At the r2SCAN+U shifted to the HSE06 gap level, Cr₃FeLi₄O₈ (C2/m, #12) shows a refractive index along a* (λ = 589 nm) of 1.98, a real part of the refractive index for E ∥ b at 589 nm of 2.17 and a nc(589 nm) of 2.18.
According to r2SCAN shifted to the HSE06 gap + spin-orbit coupling, Sr₄GeTeI₂ (P2/m, #10) has a refractive index at 589 nm in a direction 15° from the a axis of 2.65, a real part of the refractive index for E ∥ b at 589 nm of 2.49 and a refractive index n for 589 nm light polarised at 34° to the c axis of 2.81.
According to r2SCAN shifted to the HSE06 gap, Ti₃ZrBa₄O₁₂ (I4mm, #107) has a n(E ⊥ c) at 589 nm of 2.27 and a nc(589 nm) of 2.23.
At the r2SCAN+U shifted to the HSE06 gap level, NiCa₂SbO₆ (P1̄, #2) shows a refractive index at 589 nm in a direction 38° from the a axis of 2.55, a principal refractive index at 589 nm (40° from b) of 2.97 and a refractive index n for 589 nm light polarised at 18° to the c axis of 3.06.
At the r2SCAN+U+rVV10 shifted to the HSE06 gap level, SnMnTlBr₆ (P312, #149) shows a n(E ⊥ c) at 589 nm of 2.20 and a nc(589 nm) of 2.09.
According to r2SCAN+rVV10 shifted to the HSE06 gap, PdTeBrCl (P1̄, #2) has a refractive index n for 589 nm light polarised at 20° to the c axis of 3.78, a principal refractive index at 589 nm (42° from b) of 4.48 and a refractive index at 589 nm in a direction 39° from the a axis of 4.72.
At the r2SCAN shifted to the HSE06 gap level, melilite-type Be₂Er₂GeO₇ shows a n(E ⊥ c) at 589 nm of 1.86 and a nc(589 nm) of 1.83.
At the r2SCAN shifted to the HSE06 gap level, RuBiSe (P2₁/c, #14) shows a n(589 nm) nearly ⊥ ab of 4.82, a real part of the refractive index for E ∥ b at 589 nm of 4.74 and a refractive index at 589 nm in a direction 9° from the a axis of 5.58.